Simulation summary

| Formula | Space group | Case | Theory | Remark | Result |
|---|---|---|---|---|---|
| Y$_2$Si$_3$O$_3$N$_4$ melilite | - | - | r²SCAN | - | largest shear thickness coupling k2 1.5 %; largest clamped film e31f 0.45 C/m²; largest harvesting figure 1.7 GPa |
| PtBaTeO$_6$ | #149 | - | r²SCAN | - | volume 15.5 Å³/atom |
| zirconium tritelluride | #11 | 600 K | r²SCAN+rVV10 | - | median speed (heat carriers along the worst direction) 1.1 km/s; median lifetime (heat carriers along the worst direction) 29 ps |
| IrGe | #62 | - | r²SCAN | - | thermal pressure at 300 K (a) 6.0 MPa/K; thermal pressure at 300 K (b) 4.1 MPa/K; thermal pressure at 300 K (c) 4.7 MPa/K |
| tetragonal lead titanium oxide | #99 | hole transport | r²SCAN + spin-orbit coupling | - | highest power factor over relaxation time (300 K) 6.8 ×10¹⁰ W/(m K² s); highest power factor over relaxation time (600 K) 19 ×10¹⁰ W/(m K² s); highest power factor over relaxation time (900 K) 34 ×10¹⁰ W/(m K² s) |
| Al$_2$InAg$_3$Se$_6$ | #82 | - | r²SCAN + spin-orbit coupling | The undoped crystal's own electrons and holes change the coefficient by 10 μV/K or more up to 10¹⁸ per cm³ at 900 K, and the second set's often at heavier doping and lower temperature too. Those values hang on the gap, and on giving electrons and holes the same relaxation time. r2SCAN usually makes a gap too narrow. HSE06 gives these bands a gap of 1.75 eV | undoped Seebeck coefficient (a, 900 K) -593 μV/K; undoped Seebeck coefficient (c, 900 K) -626 μV/K |
| In$_2$Ba$_4$Te$_2$S$_5$ | #127 | 300 K | r²SCAN+rVV10 | - | lattice thermal conductivity 1.4 W/(m K); isotopically pure lattice thermal conductivity 1.4 W/(m K); lattice thermal conductivity in 100 nm grains 1.0 W/(m K); lattice thermal diffusivity 1.1 mm²/s; isochoric heat capacity 1.33 MJ/(m³ K); heat capacity weighted anharmonic linewidth percent of frequency 2.2 |
| ordered SrSe$_{0.8}$S$_{0.2}$ | #139 | 600 K | r²SCAN+rVV10 | - | lattice thermal conductivity (a) 5.2 W/(m K); lattice thermal conductivity (b) 5.2 W/(m K); lattice thermal conductivity (c) 3.8 W/(m K) |
| Mg2ScSbO6 | R3 | - | r²SCAN | - | highest polar longitudinal frequency 762 cm-1 |
| Ba3Sc2O5S | P4/mmm | holes | r²SCAN + spin-orbit coupling | - | highest power factor over relaxation time (with a coefficient of at least 100 microvolt per K, 300 K) 7.9 ×10¹⁰ W/(m K² s) |
| Ti2Ni2AlSb | I-42d | - | HSE06 + spin-orbit coupling | - | undoped Seebeck coefficient with scattering by density of states (600 K) -656 μV/K; undoped Seebeck coefficient with scattering by density of states (900 K) -455 μV/K |
| CrSr$_3$N$_3$ | #176 | - | r²SCAN | - | rms displacement at 298 K (Sr, c) 0.086 Å; rms displacement at 298 K (Sr, perpendicular to c) 0.095 Å; rms displacement at 298 K (Cr, c) 0.076 Å; rms displacement at 298 K (Cr, perpendicular to c) 0.079 Å; rms displacement at 298 K (N, c) 0.101 Å; rms displacement at 298 K (N, perpendicular to c) 0.095 Å |